formula	system	theory	Bader charge of In (ground state) [e]	change in the Bader charge of In (from the perfect crystal) [e]
zinc blende InP	P$_{i}$, charge +3, atom: In with 4 P at 2.54 to 2.83 Å, 5.2 Å from the defect	r2SCAN	0.81	-0.01